Computed values

r²SCAN on HSE06 geometries run on hexagonal La2O3 (P-3m1), Sb on La's site, charge +1, spin 1/2, about C3v symmetry, nucleus: La with 7 O at 2.34 to 2.66 Å, 3.65 Å from the atom with the most spin, mean of 3 alike (remark: this charge is never the stable one) finished: ∫(ρ↑ − ρ↓) dV over the atom's Voronoi cell = 0.002 electrons
r²SCAN run on near-interfacial H_i defect in the SiO2-on-4H-SiC(11-20) structure, amorphous SiO2 layer, 1.8 Å away from interface 1, bonded to 1 oxygen atom(s) when the charge is +1 and 1 when it is -1 (remark: one site in one model; a metastable level in HSE06; the H stays a proton, with its electrons on the stack's own atoms; the same calculation in HSE06 missed its lab check) finished: position of the 0/-1 charge transition level relative to the valence-band maximum of 4H-SiC = 1.11 eV